[r2SCAN shifted to the HSE06 gap] rhombohedral Ba₄Nb₂WO₁₂ in R3m: refractive index for 589 nm light polarised normal to the c axis = 2.23, RI at 589 nm (along c) = 2.12
[r2SCAN+U shifted to the HSE06 gap] triclinic BeFe₂PaO₆ in P1: refractive index at 589 nm in a direction 30° from the a axis = 2.23, principal refractive index at 589 nm (axis inclined 54° to c) = 2.38, 589 nm refractive index along an indicatrix axis inclined at 29° to b = 2.66
[r2SCAN+U shifted to the HSE06 gap] tetragonal Ba₂SnVO₆ in I4/mmm: refractive index for 589 nm light polarised normal to the c axis = 2.12, RI at 589 nm (along c) = 2.26
[r2SCAN shifted to the HSE06 gap] triclinic RuP₃O₉ in P-1: 589 nm refractive index along an indicatrix axis inclined at 8° to b = 1.62, refractive index at 589 nm in a direction 25° from the a axis = 1.68, principal refractive index at 589 nm (axis inclined 28° to c) = 1.70
[r2SCAN+rVV10 shifted to the HSE06 gap] monoclinic K₂CeHo₂S₆ in C2/m: n(589 nm, E ⊥ ab) = 2.14, refractive index na at 589 nm = 2.44, refractive index for 589 nm light polarised parallel to the b-axis = 2.45
[r2SCAN+U shifted to the HSE06 gap] rhombohedral CaFe₃(CO₃)₄ in R3: refractive index for 589 nm light polarised normal to the c axis = 1.85, RI at 589 nm (along c) = 1.63
[r2SCAN shifted to the HSE06 gap] RbEuMo2O8 in P4/nnc: refractive index for 589 nm light polarised normal to the c axis = 1.95, RI at 589 nm (along c) = 1.98
[r2SCAN+rVV10 shifted to the HSE06 gap] Ba2SrPbS4 in Imma: refractive index na at 589 nm = 2.49, refractive index for 589 nm light polarised parallel to the b-axis = 2.53, RI at 589 nm (along c) = 2.50
[r2SCAN+U shifted to the HSE06 gap] trigonal BaSrCoF₆ in P-31c: refractive index for 589 nm light polarised normal to the c axis = 1.47, RI at 589 nm (along c) = 1.45
[r2SCAN+rVV10 shifted to the HSE06 gap] monoclinic Sr₂GeTe₂S₂ in P2₁/m: refractive index for 589 nm light polarised parallel to the b-axis = 2.65, RI (589 nm, ⊥ bc plane) = 2.74, RI at 589 nm (along c) = 3.55
[r2SCAN+rVV10 shifted to the HSE06 gap] orthorhombic C₁₀H₁₈N₄O₂ in P2₁2₁2: refractive index na at 589 nm = 1.64, refractive index for 589 nm light polarised parallel to the b-axis = 1.65, RI at 589 nm (along c) = 1.68
[r2SCAN shifted to the HSE06 gap] rhombohedral Rb₂Pb(CO₃)₂ in R-3m: refractive index for 589 nm light polarised normal to the c axis = 1.80, RI at 589 nm (along c) = 1.63
[r2SCAN shifted to the HSE06 gap] orthorhombic RbCu₂H₃ in Cmcm: refractive index na at 589 nm = 2.25, refractive index for 589 nm light polarised parallel to the b-axis = 1.96, RI at 589 nm (along c) = 2.59
[r2SCAN shifted to the HSE06 gap] Nd2MoO6 in I41/acd: refractive index for 589 nm light polarised normal to the c axis = 2.13, RI at 589 nm (along c) = 2.21
[r2SCAN shifted to the HSE06 gap + spin-orbit coupling] orthorhombic Rb₂AgBi in Cmcm: refractive index na at 589 nm = 2.87, refractive index for 589 nm light polarised parallel to the b-axis = 4.49, RI at 589 nm (along c) = 3.85
[r2SCAN+rVV10 shifted to the HSE06 gap] GaAlSeS in P3m1: refractive index for 589 nm light polarised normal to the c axis = 2.68, RI at 589 nm (along c) = 2.59
[r2SCAN+rVV10 shifted to the HSE06 gap] tetragonal AgCu₂NbSe₄ in P-42m: refractive index for 589 nm light polarised normal to the c axis = 2.99, RI at 589 nm (along c) = 2.81
[r2SCAN+rVV10 shifted to the HSE06 gap] orthorhombic Ag₈GeTe₆ in Pmn2₁: refractive index na at 589 nm = 3.83, refractive index for 589 nm light polarised parallel to the b-axis = 3.83, RI at 589 nm (along c) = 3.87
[r2SCAN shifted to the HSE06 gap] orthorhombic NaAlH₃ in Imm2: refractive index na at 589 nm = 1.95, refractive index for 589 nm light polarised parallel to the b-axis = 1.86, RI at 589 nm (along c) = 1.81
[r2SCAN+rVV10 shifted to the HSE06 gap] tetragonal K₂FeGeTe₄ in I-42m: refractive index for 589 nm light polarised normal to the c axis = 2.83, RI at 589 nm (along c) = 2.56
[r2SCAN+U shifted to the HSE06 gap] triclinic BaCr₂(SeO₃)₄ in P-1: index of refraction at 589 nm for light polarized almost perpendicular to the ac-plane = 1.86, principal refractive index at 589 nm (axis inclined 13° to c) = 1.95, refractive index at 589 nm in a direction 9° from the a axis = 1.99
[r2SCAN shifted to the HSE06 gap] Sc2UO6 in P42/mnm: refractive index for 589 nm light polarised normal to the c axis = 2.12, RI at 589 nm (along c) = 2.25
[r2SCAN+U shifted to the HSE06 gap] monoclinic BaCaTiF₇ in P2₁/c: refractive index at 589 nm in a direction 26° from the a axis = 1.52, refractive index for 589 nm light polarised parallel to the b-axis = 1.53, principal refractive index at 589 nm (axis inclined 28° to c) = 1.54
[r2SCAN+rVV10 shifted to the HSE06 gap] Tl2HoInI6 in R3: refractive index for 589 nm light polarised normal to the c axis = 2.39, RI at 589 nm (along c) = 2.30